Calculated properties

With rVV10, we obtain for monoclinic Hg$_3$SbAs$_2$P$_3$ in Cm a mean distance from As to its 3 nearest neighbours of 2.413 Å and a mean distance from Sb to its 3 nearest neighbours of 2.619 Å.
With r2SCAN, we obtain for orthorhombic ordered SrPdSb$_{0.25}$As$_{0.75}$ in Imm2 a mean distance from As to its 3 nearest neighbours of 2.481 Å.
With r2SCAN, we obtain for Ba2Ca2Ag4As3P in Cm a mean distance from As to its 3 nearest neighbours of 2.628 Å and a mean distance from P to its 3 nearest neighbours of 2.563 Å.
With r2SCAN+D3(BJ), we obtain for As5P3 in P1 a mean distance from As to its 3 nearest neighbours of 2.398 Å.
With r2SCAN, we obtain for monoclinic InB$_3$As$_2$Sb$_2$ in C2 a mean distance from As to its 3 nearest neighbours of 2.149 Å.
Calculations on Ba2Ca2Au4AsP3 in Cm with r2SCAN yield a mean distance from As to its 3 nearest neighbours of 2.599 Å and a mean distance from P to its 3 nearest neighbours of 2.511 Å.
With HSE06, we obtain for monoclinic Al$_2$B$_4$As$_5$P in Cm a mean distance from As to its 3 nearest neighbours of 2.177 Å and a mean distance from P to its 3 nearest neighbours of 2.048 Å.
With HSE06, we obtain for FeAsTe in P21/c a mean distance from As to its 3 nearest neighbours of 2.328 Å.